Computed values

HSE06 on r²SCAN geometries predicts that a Zn atom (bonded to 4 O; to 5 O without the defect; 2.51 Å from the defect) at an O vacancy (charge +2; the missing O was bonded to 2 In, 1 Ga and 1 Zn; nearest metals In at 2.4 Å, In at 2.5 Å, Zn at 2.5 Å, Ga at 2.9 Å and Ga at 3.4 Å) in InGaZnO4 (amorphous, quench rate = 3 K/ps) (remark: such values missed their lab check; a learned potential made the glass) has a ⁶⁷Zn quadrupolar coupling constant C_Q of 31.2 MHz.